Simulation summary

MnCo2Ni9 (space group P4/mmm) | PBEsol | ΔEf -0.02 eV atom⁻¹
Al4As3CdSbSe (space group Pm), (100)-plane biaxial strain: +2.25% | r²SCAN | harmonic mean of the directional hole effective masses 0.302 m_e | elastic strain energy 10.62 meV per atom | mean biaxial stress (tension positive) 2.974 GPa
CdCu2S4 (space group I41/a) | PBEsol | volume 17.6 Å^3/atom
pyrochlore Ge2In2O7, +2.4% uniaxial deformation along [110], cell otherwise fixed | PBEsol | elastic strain energy 5.172 meV per atom | stress along the uniaxial loading direction (positive for tension) 6.992 GPa
post-perovskite MgGeO3 (space group Cmcm), +2% biaxial strain in the (100) plane | r²SCAN | strong-absorption onset (α = 10 μm⁻¹) 5.007 eV | reflectance R at λ = 589 nm 10.18 % | index of refraction n for 589 nm light 1.937 | imaginary refractive index (589 nm) 0.000 | index of refraction n for 193 nm light 2.192 | imaginary refractive index (193 nm) 0.352; vs experiment: unstrained MgGeO3 (phase not stated): refractive index 1.741 (at 589 nm, least principal value)
Cd4Mg3S2Te6Zn (space group Cm) | GLLB-SC | harmonic mean of the directional hole effective masses 0.359 m_e
Al2Co2FePtTi2 (space group P-4m2) | MS-B86bl | theoretical E_gap 0.00 eV
MgPb2S5Sn2 (space group R3m), at p = 6 GPa | PBEsol | density of states within about 0.2 eV of the Fermi energy 0.054 states/eV per atom